{"formula": "individual W adatom on Pt(111) in the presence of 0.25 ML of coadsorbed C", "xc": "r2SCAN+rVV10", "remark": "the program warned about an electronic state; the added element's arrangement is assumed", "closest C separation at the energetically most favourable adsorption site [Å]": 1.95, "had at the global-minimum site (zero at the clean surface's outermost atom) [Å]": 0.87, "Bader partial charge at the energetically preferred site [e]": 1.42, "abs(ms) of the adatom from Hirshfeld partitioning, lowest-energy adsorption site [μ_B]": 0.00}
{"formula": "individual W adatom on Rh(111) in the presence of 0.25 ML of coadsorbed C", "xc": "DFT (PBEsol)", "remark": "the adatom is metastable, as it's lower once it enters or rearranges the surface; the added element's arrangement is assumed", "closest C separation at the energetically most favourable adsorption site [Å]": 1.96, "had at the global-minimum site (zero at the clean surface's outermost atom) [Å]": 0.91, "Bader partial charge at the energetically preferred site [e]": 1.14, "abs(ms) of the adatom from Hirshfeld partitioning, lowest-energy adsorption site [μ_B]": 0.00}